First-principles data

With HSE06, we obtain for Hf2Au2GaAl (space group P-4m2, tetragonal) an atomic volume of 20.3 Å³ per atom.